Calculated properties

[rev-vdW-DF2] CH2 adsorbed on Si-terminated PtSi(011) (axes b < a < c) precovered with 15.8 Si per nm², 1.58 nm² cell (remark: this method missed its lab check on clean surfaces; the search may have missed a lower arrangement of the layer): formation energy relative to CH4(g) and H2(g) = 0.30 eV